Calculations on CaHfSb2 in R-3m with r²SCAN+rVV10 yield a volume-specific absorption cross-section σ_abs/V of a small sphere in H₂O (400–700 nm) of 15 μm²/μm³ and a volume-specific absorption cross-section σ_abs/V of a small sphere in H₂O (700–1350 nm) of 4.6 μm²/μm³.

Calculations on B2CaRh3 in P6/mmm with r2SCAN meta-GGA yield a volume-specific absorption cross-section σ_abs/V of a small sphere in H₂O (400–700 nm) of 18 μm²/μm³ and a volume-specific absorption cross-section σ_abs/V of a small sphere in H₂O (700–1350 nm) of 5.7 μm²/μm³.

With r2SCAN meta-GGA, we obtain for CuRh2Y3 in P-3m1 a volume-specific absorption cross-section σ_abs/V of a small sphere in H₂O (400–700 nm) of 25 μm²/μm³ and a volume-specific absorption cross-section σ_abs/V of a small sphere in H₂O (700–1350 nm) of 6.5 μm²/μm³.

Calculations on Mo6Nb5V in Immm with r2SCAN meta-GGA yield a volume-specific absorption cross-section σ_abs/V of a small sphere in H₂O (400–700 nm) of 11 μm²/μm³ and a volume-specific absorption cross-section σ_abs/V of a small sphere in H₂O (700–1350 nm) of 3.8 μm²/μm³.

With r²SCAN+rVV10, we obtain for La4S2SbSi in P2/m a volume-specific absorption cross-section σ_abs/V of a small sphere in H₂O (400–700 nm) of 14 μm²/μm³ and a volume-specific absorption cross-section σ_abs/V of a small sphere in H₂O (700–1350 nm) of 8.0 μm²/μm³.

With r2SCAN meta-GGA, we obtain for PdPt6Zn in P4/mmm a volume-specific absorption cross-section σ_abs/V of a small sphere in H₂O (400–700 nm) of 14 μm²/μm³ and a volume-specific absorption cross-section σ_abs/V of a small sphere in H₂O (700–1350 nm) of 2.5 μm²/μm³.

With r2SCAN meta-GGA, we obtain for AgGa2Y2 in C2/m a volume-specific absorption cross-section σ_abs/V of a small sphere in H₂O (400–700 nm) of 22 μm²/μm³ and a volume-specific absorption cross-section σ_abs/V of a small sphere in H₂O (700–1350 nm) of 6.2 μm²/μm³.

Calculations on Ag12Au3Pd in P4/mmm with r2SCAN meta-GGA yield a volume-specific absorption cross-section σ_abs/V of a small sphere in H₂O (400–700 nm) of 40 μm²/μm³ and a volume-specific absorption cross-section σ_abs/V of a small sphere in H₂O (700–1350 nm) of 0.91 μm²/μm³.

Calculations on SrPt2Zn2 in P4/nmm with r2SCAN meta-GGA yield a volume-specific absorption cross-section σ_abs/V of a small sphere in H₂O (400–700 nm) of 20 μm²/μm³ and a volume-specific absorption cross-section σ_abs/V of a small sphere in H₂O (700–1350 nm) of 4.6 μm²/μm³.

With r2SCAN meta-GGA, we obtain for AlAu5In2 in Cm a volume-specific absorption cross-section σ_abs/V of a small sphere in H₂O (400–700 nm) of 15 μm²/μm³ and a volume-specific absorption cross-section σ_abs/V of a small sphere in H₂O (700–1350 nm) of 2.7 μm²/μm³.

With r2SCAN meta-GGA, we obtain for NiGa in C2/m a volume-specific absorption cross-section σ_abs/V of a small sphere in H₂O (400–700 nm) of 20 μm²/μm³ and a volume-specific absorption cross-section σ_abs/V of a small sphere in H₂O (700–1350 nm) of 5.9 μm²/μm³.

With r2SCAN meta-GGA, we obtain for In5Mg8Zn in I-4 a volume-specific absorption cross-section σ_abs/V of a small sphere in H₂O (400–700 nm) of 6.5 μm²/μm³ and a volume-specific absorption cross-section σ_abs/V of a small sphere in H₂O (700–1350 nm) of 1.6 μm²/μm³.

With r2SCAN meta-GGA, we obtain for Y6Pd5Zn in Cmmm a volume-specific absorption cross-section σ_abs/V of a small sphere in H₂O (400–700 nm) of 32 μm²/μm³ and a volume-specific absorption cross-section σ_abs/V of a small sphere in H₂O (700–1350 nm) of 7.9 μm²/μm³.

With r2SCAN meta-GGA, we obtain for Ca2Ir2Al in C2/c a volume-specific absorption cross-section σ_abs/V of a small sphere in H₂O (400–700 nm) of 15 μm²/μm³ and a volume-specific absorption cross-section σ_abs/V of a small sphere in H₂O (700–1350 nm) of 6.5 μm²/μm³.

With r2SCAN meta-GGA, we obtain for IrPt2Zn6 in C2/m a volume-specific absorption cross-section σ_abs/V of a small sphere in H₂O (400–700 nm) of 18 μm²/μm³ and a volume-specific absorption cross-section σ_abs/V of a small sphere in H₂O (700–1350 nm) of 4.8 μm²/μm³.

Calculations on AuPSc4Se2 in P2/m with r2SCAN meta-GGA yield a volume-specific absorption cross-section σ_abs/V of a small sphere in H₂O (400–700 nm) of 19 μm²/μm³ and a volume-specific absorption cross-section σ_abs/V of a small sphere in H₂O (700–1350 nm) of 12 μm²/μm³.